Computed values

| formula | symmetry | case | method | E_vac − E_CBM [eV] |
|---|---|---|---|---|
| KAuS3 | C2/c | (001) surface, 6.9 Å film | DFT-HSE06 | 2.5 |
| LaHCl2 | R3m | sheet, 2 layers | optB88-vdW | 3.6 |
| CuZnGaSe3 | Cm | (010) surface, 4.0 Å film | DFT (LDA) | 3.7 |
| ScBr3 | - | Te substituting for Br in a sheet, 1 in 24 | DFT-PBEsol | 5.7 |
| ordered Hg0.5Zn0.5S | - | thin (11-20)-oriented layer, ~8 Å thick, indexed on the ordered crystal's axes | DFT-HSE06 | 4.1 |
| (100)-oriented Ga5NAs4 surface | Imm2 | 3.8 Å thin film | r²SCAN+SOC | 3.6 |
| YWN3 | Pmc21 | (010) surface, 17.7 Å film | DFT-r2SCAN | 3.4 |
| LiH2N | - | free-standing 2D crystal | HSE12s | 1.1 |
| BaCF | C2/m | (010) surface, 4.3 Å film | DFT-r2SCAN | 1.1 |
| (11-20)-oriented ordered Mg0.2Cd0.6Zn0.2Te surface | R3m | 9.0 Å thin film | DFT-r2SCAN | 3.5 |
| lutetium pyrogermanate (Lu2Ge2O7) | C2/m | (110) facet, 5.4 Å thin film | DFT-PBEsol | 3.5 |
| (010)-oriented MgCdHgTe3 surface | Cm | 6.9 Å thin film | HSEsol | 3.6 |
| (100)-oriented InAl2P2As surface | I-4m2 | 6.0 Å thin film | BEEF-vdW | 5.0 |
| (001)-oriented pyroxene-type iron metagermanate surface | - | 10.0 Å thin film | r²SCAN+rVV10 | 4.5 |
| (001)-oriented Y2GeAs surface | Cmcm | 4.0 Å thin film | DFT-PBEsol | 2.8 |
| (100)-oriented ordered In0.8Ga0.2P0.8Sb0.2 surface | Imm2 | 4.2 Å thin film | DFT-r2SCAN | 4.0 |
| LiNbO2 | R3m | (11-20) surface, 8.7 Å film | DFT-HSE06 | 2.4 |
| (100)-oriented Ga4AlN3P2 surface | C2 | 3.8 Å thin film | PBEsol+D3 | 4.6 |
| (11-20)-oriented Sr2AuN surface | R-3m | 7.6 Å thin film | DFT (LDA) | 2.7 |
| (11-20)-oriented KMnSbI6 surface | P312 | 15.1 Å thin film | HISS | 3.6 |
| Sr4PbSe5 | I4/m | (100) surface, 19.6 Å film | HISS+SOC | 2.6 |
| dibarium silicide (Ba2Si) | Pnma | (001) facet, 14.9 Å thin film | DFT-PBEsol | 2.0 |
| silver aluminate (AgAlO2) | - | thin (100)-oriented layer, thickness: approx. 11 Å | DFT-PBEsol | 4.9 |
| (100)-oriented Pb3Sn2S4Se surface | I4mm | 8.3 Å thin film | DFT-PBEsol | 3.5 |